Simulation summary

With r2SCAN meta-GGA, we obtain for tetragonal ZnBeSe₂ (space group I4̄2d, tetragonal) a density ρ of 4.880 g/cm3, an avg. NN distance rNN of 2.296 Å, a lattice constant a of 5.434 Å, a cell length c of 10.71 Å and a ⟨dNN⟩ (Zn site, 4-fold coordination) of 2.444 Å.
Calculations on CaZn3 (space group Pm-3m) with DFT (PBEsol) yield a density ρ of 5.170 g/cm3, an avg. NN distance rNN of 2.993 Å, a lattice constant a of 4.233 Å and a ⟨dNN⟩ (Zn site, 12-fold coordination) of 2.993 Å.
With rVV10, we obtain for trigonal SnPtTe₃S (space group P3m1, trigonal) a density ρ of 7.447 g/cm3, an avg. NN distance rNN of 2.807 Å, a lattice constant a of 4.117 Å, a cell length c of 11.07 Å and a ⟨dNN⟩ (Sn site, 6-fold coordination) of 2.902 Å.
Calculations on TaV5Se4 (space group Cmmm) with r²SCAN+rVV10 yield a density ρ of 7.389 g/cm3, an avg. NN distance rNN of 2.551 Å, a lattice constant a of 4.518 Å, a unit-cell parameter b of 16.55 Å, a cell length c of 4.517 Å and a mean separation ⟨d⟩ between tantalum and its 10 closest neighbors of 2.702 Å.
With r2SCAN meta-GGA, we obtain for tetragonal AgScSe₂ (space group P4̄2₁m, tetragonal) a density ρ of 5.884 g/cm3, an avg. NN distance rNN of 2.663 Å, a lattice constant a of 6.584 Å, a cell length c of 4.046 Å and a ⟨dNN⟩ (Se site, 5-fold coordination) of 2.720 Å. In experiments on AgScSe2 (orthorhombic, AgErSe2 type, P212121), the density is 5.33 g/cm³ (X-ray density).
With r2SCAN meta-GGA, we obtain for trigonal Ca₂SrF₆ (space group P3̄1m, trigonal) a density ρ of 3.094 g/cm3, an avg. NN distance rNN of 2.276 Å, a lattice constant a of 5.952 Å, a cell length c of 4.928 Å and a ⟨dNN⟩ (Ca site, 6-fold coordination) of 2.255 Å.
Calculations on tetragonal CoAg₃ (space group I4/mmm, tetragonal) with r2SCAN meta-GGA (remark: not the ground state) yield a density ρ of 9.931 g/cm3, an avg. NN distance rNN of 2.799 Å, a lattice constant a of 3.958 Å, a cell length c of 8.166 Å and a ⟨dNN⟩ (Co site, 12-fold coordination) of 2.828 Å.
With r2SCAN meta-GGA, we obtain for Sr2Li3Al4Si (space group P-4m2) a density ρ of 2.525 g/cm3, an avg. NN distance rNN of 2.796 Å, a lattice constant a of 4.253 Å, a cell length c of 12.08 Å and a mean first-shell distance at the Li site of 2.708 Å.
Calculations on trigonal Pb₂Mn₃Sc (space group P3̄m1, trigonal) with DFT (PBEsol) (remark: not the ground state) yield a density ρ of 9.626 g/cm3, an avg. NN distance rNN of 2.621 Å, a lattice constant a of 4.168 Å, a cell length c of 7.155 Å, a mean separation ⟨d⟩ between scandium and its 11 closest neighbors of 3.263 Å and a mean separation ⟨d⟩ between manganese and its 11 closest neighbors of 2.765 Å.
Calculations on rhombohedral CuLiBaSi (space group R3m, rhombohedral) with r2SCAN meta-GGA yield a density ρ of 4.412 g/cm3, an avg. NN distance rNN of 2.643 Å, a lattice constant a of 4.307 Å, a cell length c of 16.58 Å and a ⟨dNN⟩ (Li site, 6-fold coordination) of 2.564 Å.
Calculations on Co4Ti3Al (space group Im-3m) with r2SCAN meta-GGA yield a density ρ of 6.574 g/cm3, an avg. NN distance rNN of 2.554 Å, a lattice constant a of 5.899 Å and a ⟨dNN⟩ (Al site, 8-fold coordination) of 2.554 Å.
Calculations on cubic perovskite NbBaO₃ (space group Pm3̄m, cubic) with r2SCAN meta-GGA yield a density ρ of 6.704 g/cm3, an avg. NN distance rNN of 2.220 Å, a lattice constant a of 4.100 Å and a ⟨dNN⟩ (Ba site, 12-fold coordination) of 2.899 Å. When it is measured, a = 4.085 Å (perovskite, first of two samples, powder diffraction).
Calculations on trigonal Hg₃S₂Te (space group P3m1, trigonal) with r2SCAN meta-GGA yield a density ρ of 7.562 g/cm3, an avg. NN distance rNN of 2.603 Å, a lattice constant a of 4.340 Å, a cell length c of 10.68 Å and a ⟨dNN⟩ (Hg site, 4-fold coordination) of 2.667 Å.
Calculations on tetragonal Bi₂K₂O₂SSe (space group P4mm, tetragonal) with r²SCAN+D3(BJ) yield a density ρ of 6.314 g/cm3, an avg. NN distance rNN of 2.665 Å, a lattice constant a of 4.123 Å, a cell length c of 9.888 Å and a ⟨dNN⟩ (K site, 8-fold coordination) of 2.973 Å.
Calculations on orthorhombic W₂MoTi₃Ge₂Si (space group Amm2, orthorhombic) with r2SCAN meta-GGA yield a density ρ of 9.353 g/cm3, an avg. NN distance rNN of 2.559 Å, a lattice constant a of 3.272 Å, a unit-cell parameter b of 12.11 Å, a cell length c of 6.995 Å and a mean separation ⟨d⟩ between molybdenum and its 4 closest neighbors of 2.526 Å.
Calculations on monoclinic InAl₂ (space group C2/m, monoclinic) with DFT (PBEsol) yield a density ρ of 4.753 g/cm3, an avg. NN distance rNN of 2.878 Å, a lattice constant a of 10.63 Å, a unit-cell parameter b of 2.992 Å, a cell length c of 3.986 Å and a lattice angle β of the conventional cell of 111.5 deg.
With r2SCAN meta-GGA, we obtain for cubic Ga₂In (space group Fd3̄m, cubic) a density ρ of 6.692 g/cm3, an avg. NN distance rNN of 2.977 Å, a lattice constant a of 7.962 Å and a ⟨dNN⟩ (In site, 16-fold coordination) of 3.337 Å.
Calculations on cubic Cu₂YMg (space group Fm3̄m, cubic) with r2SCAN meta-GGA yield a density ρ of 5.508 g/cm3, an avg. NN distance rNN of 2.865 Å, a lattice constant a of 6.617 Å and a ⟨dNN⟩ (Cu site, 8-fold coordination) of 2.865 Å.
With r2SCAN meta-GGA, we obtain for monoclinic Mg₂Si₂PSb₂As (space group C2, monoclinic) a density ρ of 3.650 g/cm3, an avg. NN distance rNN of 2.443 Å, a lattice constant a of 12.60 Å, a unit-cell parameter b of 6.182 Å, a cell length c of 6.004 Å and a lattice angle β of the conventional cell of 117.9 deg.
With r2SCAN meta-GGA, we obtain for rhombohedral InRb₂CsI₆ (space group R3, rhombohedral) a density ρ of 3.731 g/cm3, an avg. NN distance rNN of 3.174 Å, a lattice constant a of 8.987 Å, a cell length c of 22.53 Å and a ⟨dNN⟩ (In site, 6-fold coordination) of 2.951 Å.
Calculations on orthorhombic Co₃Mn₃Zr₃SiGe₂ (space group Imm2, orthorhombic) with r2SCAN meta-GGA yield a density ρ of 8.184 g/cm3, an avg. NN distance rNN of 2.567 Å, a lattice constant a of 4.225 Å, a unit-cell parameter b of 12.67 Å, a cell length c of 5.977 Å and a mean separation ⟨d⟩ between germanium and its 8 closest neighbors of 2.602 Å.
Calculations on tetragonal Cd₂PAt (space group I4̄2d, tetragonal) with r2SCAN meta-GGA yield a density ρ of 5.805 g/cm3, an avg. NN distance rNN of 2.655 Å, a lattice constant a of 6.493 Å, a cell length c of 12.64 Å and a ⟨dNN⟩ (Cd site, 2-fold coordination) of 2.478 Å.
Calculations on rhombohedral Y₂NiGeO₆ (space group R3̄, rhombohedral) with HSE06 hybrid DFT yield a density ρ of 6.160 g/cm3, an avg. NN distance rNN of 1.964 Å, a lattice constant a of 5.435 Å, a cell length c of 12.81 Å and a ⟨dNN⟩ (Ni site, 6-fold coordination) of 2.053 Å.
Calculations on chalcopyrite CdSiAs₂ with r2SCAN meta-GGA yield a density ρ of 5.029 g/cm3, an avg. NN distance rNN of 2.437 Å, a lattice constant a of 5.920 Å, a cell length c of 10.94 Å and a ⟨dNN⟩ (Cd site, 4-fold coordination) of 2.650 Å. Measurements on it find a density of 5.12 g/cm³ (chalcopyrite, 298 K, X-ray) and a = 5.884, c = 10.882 Å (chalcopyrite, 298 K).